Calculated properties

crystal, system, theory, remark, result
oxygen vacancy with incorporated fluorine near the interface between amorphous HfO2 and the amorphous In2O3 beneath it, "within non-crystalline HfO2, 2.0 Å from interface no. 1", HSE06 hybrid DFT, one site in one model; a lower structure may be missing; not checked against measurements, "E_bind (> 0 if bound) relative to interstitial F 5.1 Å into amorphous HfO2, EF at VBM (a-In2O3) 2.17 eV; F binding energy relative to interstitial F 5.1 Å into a-HfO2, positive if bound, EF at midgap of a-In2O3 2.17 eV; fluorine binding energy with respect to interstitial F 5.1 Å into amorphous HfO2 (positive = bound), Fermi level at the conduction-band minimum of amorphous In2O3 2.17 eV"
dimerized Si(100)-(2×1) with one terminal Si-F bond per dimer atom, "etch step (*Si)2(*SiF)CF + F2(g) → (*Si)2CF2 + *SiF2 (F2 breaking the C-Si dimer bond; C in place of the reacting Si atom), computational cell spanning 1.18 nm² in the surface plane", r²SCAN+rVV10, -, "change in outward dipole moment per cell after the reaction step and removal of any gaseous product, relative to the surface before the step -0.02 e Å"